First-principles data

Calculations on cubic AsLi3Se4 (P-43m) with BEEF-vdW yield a lowest optical phonon frequency at Γ (imaginary shown as negative) of 100.7 cm⁻¹.